DFT results

According to r²SCAN, a Hf atom occupying a Nb lattice site (7-fold site) in B₄Nb₃ [C2/m] (site fraction 1/15) has a DOS near EF (about ±0.4 eV) of 0.273 states/eV per atom.
At the GW (G₀W₀@r²SCAN) level, CuLaOS [R3m] shows an optical transition energy (median) of 6.976 eV.
According to r²SCAN, the (112̄0) surface of CuPt₃ [R3̄m] (6.8 Å thick film) has an E_surf of 2.10 J/m^2.
According to r²SCAN+D3(BJ)-ATM, a neutral vacancy on the Cu sublattice (site 1 of 3) in Cu₆TaTe₈V [P4̄m2] (vs. pure elements, 32 atoms/cell) has an E_f of 1.01 eV.
At the PET-OMAD-S (machine-learned potential) level, the (110) surface of C₂Ta₂Ti [C2/c] (8.8 Å thick film) shows an E_surf of 3.72 J/m^2.
At the GGA-PBEsol level, a Ba atom occupying a Sr lattice site in BGe₂Ru₂Sr [P4/mmm] (site fraction 1/4) shows a DOS near EF (about ±0.4 eV) of 0.405 states/eV per atom.
At the HISS level, B₂BaPt₈Sr [P6/mmm] shows a DOS near EF (about ±0.4 eV) of 0.335 states/eV per atom.
At the r²SCAN level, a neutral vacancy on the Mo sublattice (site 3 of 3) in AlMo₅Nb₆ [C2/m] (supercell of 24 atoms) shows an average outward movement of the atoms coordinating the defect site of -0.018 Å and a displacement d_max of the most displaced host atom of 0.079 Å.
According to PET-OMat-S (machine-learned potential), H at a substitutional site in hexagonal-diamond Ge (site fraction 1/48) has a substitution energy E_sub of 2.01 eV.
At the PET-OMat-S (machine-learned potential) level, Co₆FePd [P3m1] (remark: without LO-TO splitting) shows a highest optical phonon frequency at Γ of 274 cm^-1.
According to r²SCAN, N₄NbTiW₂ [Amm2] has a DOS near EF (about ±0.4 eV) of 0.273 states/eV per atom.
At the r²SCAN level, an In atom occupying a Zn lattice site in LaOPZn [R3̄m] (site fraction 1/8) shows a calculated largest eigenvalue gap in the neighborhood of the Fermi level of 1.190 eV and a calculated HOMO-LUMO gap of 0.000 eV. When undoped LaOPZn (P4/nmm) is measured, the band gap is 1.5 eV (approximate).
At the r²SCAN+SOC level, an Au atom occupying an Ag lattice site (14-fold site) in Ag₄Zn₃ [P6/mmm] (x_Au = 25%) (remark: doubtful: the cells may differ in a second way, such as a distortion that only some of them made, so their differences needn't come from the stated change) shows a DOS near EF (about ±0.4 eV) of 0.300 states/eV per atom.
According to r²SCAN, Al₆BiGa₂P₆Sb [Cm] has a ρ of 3.739 g/cm3, an average nearest-neighbor distance of 2.408 Å, a unit-cell parameter a of 27.30 Å, a unit-cell parameter b of 3.984 Å, a c-axis lattice parameter of 6.902 Å and a ∠(a, c) of the conventional cell of 104.6 deg.
According to r²SCAN+D3(BJ), a Br atom occupying a S lattice site (site 2 of 3) in Pt₄S₃Se₇Sn [P3m1] (site fraction 1/12) has a unit-cell parameter a of 3.698 Å, a c-axis lattice parameter of 27.05 Å, an average distance from the dopant site to its 3 nearest neighbors of 2.663 Å and a relative change in mean atomic volume of 0.663 %.
According to r²SCAN, a neutral vacancy on the S sublattice (site 1 of 2) in Cd₂SSe [P3m1] (supercell of 32 atoms) has an average outward movement of the atoms coordinating the defect site of -0.281 Å and a displacement d_max of the most displaced host atom of 0.780 Å.
At the DSH level, H substituting for O (site 1 of 7) in Ba3V4O13 [C2/c] (1 in 26) shows a calculated HOMO-LUMO gap of 4.219 eV, a total spin magnetic moment of the cell of 1 μB and a maximum site-projected spin moment of 0.468 μB.
At the vdW-DF2 level, a neutral vacancy on the Mg sublattice (7-fold site) in La₂Mg₆Si₃ [P31m] (vs. pure elements, 66 atoms/cell) (remark: doubtful: it includes the strain energy of another functional's geometry) shows an E_f of 0.98 eV.
According to r²SCAN, NbNi₄Ta₃ [I4mm] has a ρ of 12.65 g/cm3, an average nearest-neighbor distance of 2.570 Å, a unit-cell parameter a of 4.449 Å, a c-axis lattice parameter of 11.55 Å, a mean separation ⟨d⟩ between tantalum and its 14 closest neighbors of 2.873 Å and a mean separation ⟨d⟩ between niobium and its 14 closest neighbors of 2.875 Å.
According to LDA, a neutral Ge vacancy (site 2 of 4) in Ge2Si5 [Cm] (42-atom cell, Si-rich) (remark: doubtful: it includes the strain energy of another functional's geometry) has an E_f of 3.21 eV.
At the r²SCAN level, a Li atom occupying a Pd lattice site in PdZn₇ [Fm3̄m] (site fraction 1/4) (remark: doubtful) shows a substitution energy E_sub of 0.93 eV.
At the r²SCAN level, a neutral In-on-Al antisite (site 2 of 3) in Al₃GaIn₃P₇ [Cm] (supercell of 42 atoms) shows an average outward movement of the atoms coordinating the defect site of 0.141 Å and a displacement d_max of the most displaced host atom of 0.148 Å.
At the r²SCAN0 level, a neutral O interstitial in Hg8STe7 [Fmm2] (32-atom cell) shows a calculated largest eigenvalue gap in the neighborhood of the Fermi level of 0.997 eV and a calculated HOMO-LUMO gap of 0.997 eV.
At the HSE level, a Be atom occupying an Al lattice site (next to 1 As and 3 P) in AlAs₂Ga₂P [P3m1] (site fraction 1/8) shows a calculated largest eigenvalue gap in the neighborhood of the Fermi level of 1.841 eV and a calculated HOMO-LUMO gap of 0.000 eV.
According to HISS, a sheet of ZrSnS4 [Pmc21] (2 layers) has an EA of 6.14 eV.
According to GGA-PBEsol, CoGe₂Ir [Fm3̄m] has a maximum site-projected spin moment of 1.168 μB.
At the vdW-DF-cx level, the (010) surface of Cd₄MgSe₅ [Cm] (4.3 Å thick film) (remark: doubtful: it includes the strain energy of another functional's geometry) shows an E_surf of 0.44 J/m^2.
At the HSE level, the (110) surface of AcO₆OsRb₂ [Fm3̄m] (12.3 Å thick film) shows a workfunction of 3.42 eV.
According to GGA-PBEsol, Ga substituting for In (site 1 of 2) in Sc4NiIn3 [P4/mmm] (1 in 12) has a DOS near EF (about ±0.4 eV) of 0.706 states/eV per atom, a degree of spin polarisation around EF of 6.98 % and a maximum site-projected spin moment of 0.271 μB.
According to GGA-PBEsol, a neutral Au-on-Cu antisite (site 1 of 7) in AuCu₁₄Rh [Amm2] (supercell of 48 atoms) has a DOS near EF (about ±0.4 eV) of 0.390 states/eV per atom.
At the GGA-PBEsol level, the (112̄0) surface of As₂HgK₂Na₂ [R3̄m] (13.3 Å thick film) shows an E_surf of 0.28 J/m^2.
At the HSE06+D3(BJ) level, Al substituting for Ga (site 1 of 2) in InGaSe2 [R3m] (1 in 8) (remark: doubtful: it includes the strain energy of another functional's geometry) shows a substitution energy E_sub of -0.27 eV.